Simulation summary

| compound | space group | theory | formation energy [eV/atom] |
|---|---|---|---|
| orthorhombic Br1 H1 O1 Zn1 | Pna21 | r2SCAN+rVV10 | -1.18 |